Relaxed structures from a DFT study of As on Al's site at the Al core of the 30° Shockley partial in AlAs (F-43m)

They can include metastable forms and reference structures, such as a clean host or a free molecule. Learned potentials proposed many of the starting structures, and made any amorphous part.

The defect in the dipole's cell (Al287As289, charge +1, net moment 1 μB), relaxed in r2SCAN:
576
Lattice="21.4726 -19.6914 0.9582 20.3661 19.6914 -0.876 0 0 16.0645" pbc="T T T"
As 12.514 9.415 -0.381
Al 14.85 10.224 -0.259
Al 28.772 10.247 -0.308
As 17.216 6.142 -0.209
As 24.187 6.136 -0.173
Al 19.537 6.953 -0.174
Al 26.492 6.961 -0.23
As 19.516 9.412 -0.19
As 26.468 9.411 -0.232
Al 21.835 10.23 -0.183
As 14.878 12.694 -0.237
Al 17.214 13.504 -0.157
Al 24.159 13.512 -0.176
As 21.945 2.857 -0.091
Al 24.248 3.682 -0.117
As 21.842 12.688 -0.148
As 17.276 15.968 -0.067
As 24.192 15.969 -0.1
Al 15.189 0.404 0.035
Al 22.072 0.403 0.035
Al 19.615 16.804 -0.044
As 12.932 -0.439 0.091
Al 26.908 -2.869 0.222
Al 12.98 -2.896 0.269
As 31.687 -3.598 0.351
Al 10.74 -6.255 0.467
Al 31.672 -6.102 0.468
As 10.739 -3.846 0.475
As 8.407 -7.007 0.599
Al 6.135 -2.874 0.721
Al 34.037 -2.875 0.78
As 32.146 0.707 0.805
As 6.208 -0.409 0.879
Al 3.956 0.429 0.953
As 41.262 -0.423 1.07
Al 38.974 0.42 1.132
As 34.307 -0.39 1.227
As 4.24 2.882 1.206
Al 6.606 3.672 1.276
Al 34.622 3.758 1.437
As 6.657 6.14 1.372
As 34.587 6.195 1.498
Al 9.004 6.923 1.547
Al 11.347 10.253 1.604
As 11.43 2.808 1.661
As 32.29 3.008 1.655
As 13.704 6.132 1.704
Al 29.952 7.01 1.664
As 29.945 9.449 1.684
Al 13.748 3.666 1.778
Al 27.701 3.703 1.811
As 20.705 6.135 1.841
As 27.661 6.153 1.774
Al 16.033 6.949 1.785
Al 23.018 6.953 1.832
As 16.021 9.414 1.761
As 22.992 9.408 1.822
Al 18.35 10.226 1.816
Al 25.305 10.226 1.784
As 25.301 12.677 1.817
As 18.455 2.861 1.888
As 25.416 2.861 1.898
Al 20.768 3.679 1.902
As 18.368 12.688 1.851
Al 20.694 13.509 1.869
Al 23.071 16.807 1.932
As 9.535 -0.598 1.991
As 23.271 -0.421 2.047
As 30.235 -0.365 1.994
Al 18.6 0.408 2.046
Al 25.569 0.409 2.017
As 20.746 15.97 1.954
As 16.301 -0.415 2.086
Al 11.713 0.376 2.057
As 18.764 -16.811 2.203
Al 21.089 -15.981 2.166
As 21.151 -13.521 2.244
Al 21.143 -6.147 2.248
As 21.086 -3.69 2.178
Al 16.427 -2.87 2.202
Al 23.4 -2.876 2.184
Al 16.541 -12.685 2.298
Al 23.479 -12.702 2.253
As 16.534 -10.235 2.325
As 23.501 -10.238 2.28
Al 18.851 -9.418 2.281
Al 25.831 -9.425 2.324
As 18.827 -6.962 2.263
As 25.83 -6.955 2.295
Al 14.178 -6.153 2.342
As 14.129 -3.699 2.289
As 28.136 -3.651 2.27
Al 30.48 -2.842 2.319
Al 28.161 -6.135 2.363
Al 9.556 -2.96 2.45
As 30.497 -10.283 2.465
Al 11.896 -9.439 2.458
As 11.88 -6.999 2.487
As 32.839 -6.949 2.51
Al 7.243 -6.196 2.619
Al 35.182 -6.165 2.715
As 7.253 -3.756 2.687
As 35.23 -3.683 2.796
Al 37.592 -2.888 2.9
Al 7.517 0.397 2.856
As 2.845 -0.42 2.968
Al 0.559 0.42 3.025
As 37.757 -0.421 3.107
Al 35.499 0.488 3.237
As 7.801 2.833 3.287
As 35.684 2.921 3.452
Al 33.445 6.996 3.532
Al 10.175 3.579 3.598
As 10.18 6.071 3.587
As 31.128 6.196 3.648
As 12.513 9.413 3.636
Al 31.094 3.762 3.7
Al 12.507 6.93 3.688
Al 28.779 10.251 3.701
As 14.944 2.851 3.824
As 28.841 2.897 3.845
As 17.21 6.133 3.808
As 24.187 6.139 3.84
Al 19.533 6.949 3.843
Al 26.491 6.968 3.785
As 19.514 9.408 3.826
As 26.471 9.418 3.782
Al 14.845 10.231 3.755
Al 21.835 10.228 3.834
As 14.867 12.705 3.778
Al 24.165 13.511 3.84
As 21.945 2.858 3.919
Al 17.268 3.673 3.878
Al 24.244 3.686 3.896
As 21.846 12.687 3.868
Al 17.205 13.507 3.857
As 17.258 15.973 3.947
As 24.211 15.972 3.918
As 19.796 -0.42 4.047
As 26.757 -0.418 4.043
Al 22.089 0.404 4.034
Al 29.035 0.469 4.011
Al 19.596 16.802 3.97
Al 15.093 0.399 4.073
As 22.224 -16.81 4.169
Al 17.645 -15.968 4.23
Al 24.561 -15.985 4.177
As 17.608 -3.697 4.203
As 24.593 -3.689 4.212
Al 19.911 -2.874 4.174
Al 26.914 -2.874 4.25
As 12.775 -0.431 4.17
As 17.678 -13.513 4.297
As 24.63 -13.523 4.264
Al 20 -12.694 4.259
Al 26.967 -12.715 4.328
As 20.01 -10.236 4.287
As 26.997 -10.246 4.346
Al 15.378 -9.425 4.345
Al 22.333 -9.421 4.284
As 15.355 -6.976 4.331
As 22.317 -6.961 4.263
Al 17.663 -6.151 4.272
Al 24.641 -6.152 4.289
Al 12.957 -2.882 4.295
As 13.07 -10.26 4.432
Al 29.332 -9.438 4.449
As 29.342 -6.953 4.399
As 31.698 -3.613 4.402
Al 10.702 -6.159 4.494
Al 31.673 -6.115 4.493
As 10.659 -3.693 4.513
As 8.401 -6.997 4.611
Al 6.168 -2.897 4.732
Al 34.058 -2.894 4.818
As 6.363 -0.432 4.876
Al 4.056 0.415 4.966
As 41.199 -0.423 5.081
Al 38.912 0.421 5.147
As 34.312 -0.429 5.189
As 4.256 2.874 5.219
Al 6.61 3.678 5.281
As 6.659 6.144 5.384
Al 34.603 3.79 5.496
As 34.594 6.22 5.534
Al 9.004 6.926 5.559
Al 11.346 10.251 5.622
Al 32.257 0.667 5.664
As 11.392 2.781 5.694
As 32.28 3.041 5.7
As 13.693 6.114 5.723
Al 29.951 7.003 5.676
As 29.945 9.442 5.686
Al 13.734 3.643 5.8
As 27.654 6.161 5.789
Al 16.025 6.94 5.8
Al 23.02 6.951 5.849
As 16.016 9.408 5.773
As 22.992 9.405 5.838
Al 18.346 10.222 5.83
Al 25.305 10.22 5.801
As 25.297 12.671 5.836
As 18.464 2.861 5.9
As 25.399 2.86 5.911
Al 20.775 3.678 5.917
Al 27.676 3.716 5.856
As 20.708 6.134 5.856
As 18.364 12.685 5.861
Al 20.69 13.507 5.881
Al 23.062 16.808 5.939
As 16.34 -0.425 6.049
Al 18.628 0.407 6.034
Al 25.54 0.408 6.029
As 20.74 15.968 5.961
As 23.249 -0.425 6.055
As 30.179 -0.419 6.058
As 18.751 -16.813 6.226
Al 21.078 -15.981 6.186
As 21.084 -3.692 6.195
Al 16.443 -2.88 6.203
Al 23.396 -2.878 6.2
Al 11.652 0.371 6.234
As 21.142 -13.522 6.261
Al 16.546 -12.675 6.323
Al 23.47 -12.701 6.271
As 16.537 -10.227 6.348
As 23.493 -10.24 6.297
Al 18.853 -9.415 6.3
Al 25.823 -9.432 6.344
As 18.827 -6.961 6.283
As 25.818 -6.966 6.314
Al 14.191 -6.172 6.344
Al 21.143 -6.149 6.265
As 14.149 -3.72 6.276
As 28.113 -3.682 6.297
Al 11.901 -9.462 6.446
As 11.894 -7.026 6.445
Al 28.146 -6.154 6.387
Al 30.447 -2.881 6.363
As 30.496 -10.282 6.48
As 32.838 -6.955 6.533
Al 7.241 -6.215 6.642
Al 9.545 -3.018 6.624
Al 35.178 -6.164 6.743
As 7.235 -3.773 6.728
As 35.222 -3.69 6.842
Al 37.581 -2.887 6.924
As 2.835 -0.416 6.936
Al 0.548 0.421 7.004
Al 7.357 0.429 6.98
As 37.734 -0.421 7.141
As 9.537 -0.612 7.246
Al 35.454 0.449 7.284
As 7.777 2.853 7.309
As 35.666 2.898 7.479
Al 10.167 3.596 7.629
As 10.172 6.08 7.604
Al 33.431 7.017 7.566
Al 31.077 3.806 7.73
As 31.108 6.236 7.675
Al 12.506 6.931 7.705
As 12.513 9.411 7.653
Al 28.775 10.232 7.715
As 14.967 2.855 7.836
As 17.216 6.141 7.822
Al 26.49 6.961 7.811
As 19.514 9.41 7.841
As 26.467 9.41 7.8
Al 14.847 10.224 7.771
As 14.874 12.694 7.793
As 21.943 2.856 7.939
As 28.832 2.892 7.853
Al 17.284 3.683 7.889
Al 24.244 3.681 7.923
As 24.186 6.134 7.858
Al 19.539 6.952 7.858
Al 21.834 10.226 7.85
As 21.837 12.683 7.883
Al 17.209 13.505 7.871
Al 24.153 13.502 7.856
As 24.173 15.959 7.932
Al 28.945 0.449 8.012
As 17.268 15.968 7.958
Al 19.604 16.804 7.985
As 12.992 -0.467 8.127
As 19.777 -0.418 8.069
As 26.682 -0.425 8.052
Al 15.238 0.41 8.058
Al 22.077 0.401 8.054
As 22.224 -16.811 8.18
Al 24.561 -15.985 8.188
As 17.601 -3.693 8.223
As 24.577 -3.698 8.229
Al 19.907 -2.872 8.192
Al 17.62 -15.976 8.252
As 17.673 -13.519 8.318
As 24.628 -13.525 8.275
Al 19.993 -12.699 8.279
Al 26.967 -12.724 8.345
As 20.006 -10.241 8.305
Al 22.328 -9.427 8.303
As 22.31 -6.968 8.281
Al 24.632 -6.158 8.308
Al 17.659 -6.148 8.29
Al 13.019 -2.928 8.3
Al 26.893 -2.877 8.27
As 26.994 -10.254 8.363
Al 15.373 -9.42 8.366
As 15.349 -6.969 8.354
As 29.338 -6.962 8.418
As 31.693 -3.621 8.427
As 13.058 -10.233 8.457
Al 29.329 -9.443 8.466
Al 10.751 -6.31 8.492
Al 31.668 -6.113 8.513
As 10.782 -3.901 8.497
As 8.409 -7.021 8.624
Al 6.111 -2.901 8.75
Al 34.046 -2.828 8.85
As 6.148 -0.431 8.908
Al 3.908 0.44 8.995
As 41.238 -0.422 9.088
Al 38.947 0.415 9.148
As 34.184 -0.372 9.226
As 4.236 2.884 9.24
Al 6.604 3.674 9.315
As 6.654 6.14 9.408
Al 34.542 3.766 9.515
As 34.589 6.205 9.548
Al 9.001 6.925 9.582
Al 11.346 10.25 9.639
As 11.442 2.814 9.688
As 32.235 3.027 9.682
As 13.707 6.134 9.736
Al 29.944 7.025 9.704
As 29.941 9.46 9.713
As 9.598 -0.62 9.795
Al 13.764 3.671 9.81
As 27.658 6.152 9.811
Al 16.037 6.951 9.817
As 16.022 9.414 9.791
Al 18.35 10.226 9.847
Al 25.309 10.226 9.819
As 25.304 12.678 9.848
As 18.463 2.862 9.92
As 25.41 2.86 9.936
Al 20.775 3.679 9.937
Al 27.701 3.699 9.887
As 20.709 6.135 9.874
Al 23.023 6.953 9.868
As 22.995 9.408 9.854
As 18.366 12.688 9.879
Al 20.691 13.508 9.901
As 30.073 -0.438 9.978
As 20.738 15.969 9.983
Al 23.06 16.804 9.966
As 16.331 -0.417 10.111
As 23.238 -0.426 10.078
Al 11.795 0.394 10.059
Al 18.624 0.409 10.075
Al 25.527 0.406 10.056
As 18.753 -16.817 10.237
Al 21.075 -15.984 10.2
As 21.077 -3.694 10.212
Al 16.447 -2.874 10.232
Al 23.389 -2.88 10.218
As 21.142 -13.525 10.277
Al 16.534 -12.68 10.34
Al 23.469 -12.708 10.288
As 23.49 -10.247 10.314
Al 18.85 -9.418 10.316
As 18.825 -6.964 10.299
As 25.808 -6.976 10.33
Al 21.139 -6.15 10.282
As 14.154 -3.713 10.323
As 28.09 -3.7 10.311
Al 32.197 0.675 10.341
As 16.535 -10.231 10.363
Al 25.819 -9.439 10.36
Al 14.191 -6.166 10.373
Al 28.134 -6.162 10.401
Al 9.576 -3.022 10.431
Al 30.406 -2.849 10.351
As 30.495 -10.284 10.498
Al 11.901 -9.452 10.494
As 11.894 -7.016 10.517
As 32.841 -6.958 10.547
Al 7.249 -6.203 10.648
As 7.26 -3.755 10.708
Al 35.182 -6.168 10.75
As 35.239 -3.7 10.834
Al 7.501 0.397 10.804
Al 37.595 -2.889 10.932
As 2.814 -0.423 10.998
Al 0.534 0.421 11.05
As 37.795 -0.432 11.136
Al 35.502 0.382 11.231
As 7.824 2.816 11.307
As 35.663 2.857 11.471
Al 10.197 3.587 11.637
As 10.182 6.074 11.616
Al 33.433 7.01 11.575
Al 31.133 3.834 11.724
As 31.104 6.261 11.7
Al 12.511 6.932 11.723
As 12.515 9.413 11.67
Al 28.778 10.258 11.737
As 17.215 6.137 11.84
Al 26.496 6.967 11.825
As 26.473 9.419 11.817
Al 14.848 10.228 11.788
As 14.872 12.697 11.81
As 14.954 2.858 11.856
As 28.884 2.859 11.869
Al 17.277 3.677 11.909
Al 24.25 3.684 11.939
As 24.191 6.139 11.876
Al 19.538 6.951 11.875
As 19.517 9.411 11.858
Al 21.838 10.231 11.866
As 21.848 12.691 11.899
Al 17.208 13.504 11.89
Al 24.168 13.515 11.872
As 24.216 15.975 11.944
Al 28.958 0.384 12.004
As 21.948 2.859 11.958
As 17.264 15.966 11.978
Al 19.599 16.801 12.005
As 19.794 -0.418 12.091
As 26.671 -0.428 12.084
Al 15.117 0.406 12.084
Al 22.087 0.405 12.079
As 22.22 -16.811 12.198
Al 24.557 -15.985 12.213
As 17.608 -3.694 12.244
As 24.568 -3.702 12.247
Al 19.912 -2.873 12.212
As 12.809 -0.434 12.158
Al 17.603 -15.987 12.257
As 17.671 -13.527 12.33
As 24.627 -13.524 12.297
Al 19.99 -12.703 12.293
As 20.003 -10.244 12.321
Al 22.325 -9.429 12.319
As 22.306 -6.97 12.298
Al 24.628 -6.161 12.324
Al 17.664 -6.148 12.308
Al 12.967 -2.888 12.313
Al 26.882 -2.877 12.281
Al 26.965 -12.718 12.365
As 26.996 -10.249 12.379
Al 15.379 -9.419 12.383
As 15.356 -6.97 12.373
As 29.343 -6.956 12.43
As 31.704 -3.6 12.412
As 13.072 -10.246 12.477
Al 29.331 -9.438 12.483
Al 10.707 -6.161 12.508
Al 31.671 -6.096 12.517
As 10.67 -3.697 12.508
As 8.402 -6.989 12.645
Al 6.175 -2.89 12.763
Al 34.08 -2.861 12.843
As 6.379 -0.425 12.859
Al 32.255 0.665 12.938
Al 4.064 0.412 12.971
As 41.216 -0.425 13.121
Al 38.932 0.415 13.172
As 4.262 2.87 13.246
As 34.398 -0.446 13.274
Al 6.623 3.659 13.316
As 6.665 6.131 13.411
Al 34.568 3.766 13.495
As 34.599 6.206 13.558
Al 9.008 6.923 13.595
As 11.416 2.805 13.716
As 32.282 2.998 13.7
Al 29.944 7.031 13.718
As 29.94 9.467 13.733
Al 11.346 10.255 13.653
Al 13.745 3.659 13.834
As 13.702 6.126 13.755
As 27.661 6.148 13.824
Al 16.032 6.947 13.833
As 16.022 9.412 13.807
Al 25.307 10.227 13.834
As 18.462 2.863 13.937
Al 27.716 3.692 13.862
As 20.709 6.135 13.89
Al 23.022 6.953 13.882
As 22.994 9.408 13.871
Al 18.351 10.226 13.863
As 18.369 12.688 13.895
As 25.302 12.678 13.869
Al 20.695 13.511 13.915
As 30.244 -0.378 13.99
As 25.42 2.862 13.951
Al 20.774 3.679 13.953
As 20.749 15.972 13.994
Al 23.075 16.811 13.972
As 16.322 -0.417 14.09
As 23.243 -0.423 14.109
Al 18.615 0.409 14.075
Al 25.534 0.408 14.079
As 18.75 -16.816 14.245
Al 21.074 -15.983 14.214
As 21.079 -3.692 14.235
Al 16.431 -2.872 14.238
Al 23.391 -2.878 14.238
Al 11.647 0.38 14.177
As 21.143 -13.524 14.293
Al 23.469 -12.702 14.304
As 23.494 -10.241 14.329
Al 18.852 -9.415 14.334
As 18.825 -6.96 14.32
As 25.819 -6.966 14.344
Al 21.14 -6.148 14.301
As 14.135 -3.704 14.317
As 28.113 -3.679 14.314
Al 30.429 -2.807 14.329
Al 16.541 -12.677 14.35
As 16.538 -10.228 14.383
Al 25.824 -9.431 14.376
Al 14.183 -6.157 14.379
Al 28.146 -6.147 14.41
As 30.498 -10.284 14.512
Al 11.896 -9.437 14.483
As 11.883 -6.998 14.484
As 32.839 -6.949 14.557
Al 9.555 -2.966 14.607
Al 7.245 -6.197 14.678
Al 35.184 -6.173 14.773
As 7.248 -3.757 14.756
As 35.24 -3.703 14.861
Al 37.598 -2.895 14.956
As 9.591 -0.588 14.977
As 2.861 -0.414 14.962
Al 0.569 0.42 15.039
Al 7.427 0.41 14.975
As 37.807 -0.437 15.19
Al 35.536 0.419 15.266
As 7.788 2.845 15.341
As 35.687 2.877 15.471
As 10.177 6.076 15.636
Al 33.436 7.023 15.574
Al 10.173 3.585 15.659
Al 31.127 3.805 15.697
As 31.119 6.236 15.706
Al 12.506 6.933 15.738
As 14.961 2.856 15.872
As 28.879 2.881 15.882
Al 17.276 3.683 15.924
Al 29.027 0.428 15.97
As 19.768 -0.415 16.111
As 26.74 -0.418 16.089
As 22.229 -16.811 16.207
Al 24.568 -15.988 16.218
Al 19.899 -2.87 16.228
Al 17.632 -15.979 16.273
As 17.679 -13.522 16.344
As 24.633 -13.525 16.305
Al 19.998 -12.698 16.31
As 20.011 -10.24 16.337
Al 22.332 -9.423 16.335
As 22.317 -6.964 16.314
Al 24.64 -6.152 16.338
Al 17.653 -6.142 16.324
As 17.591 -3.686 16.259
As 24.59 -3.692 16.262
Al 26.973 -12.725 16.373
As 27 -10.252 16.392
Al 15.371 -9.411 16.396
As 15.341 -6.96 16.388
As 29.345 -6.952 16.443
As 13.057 -10.224 16.488
Al 29.333 -9.438 16.497
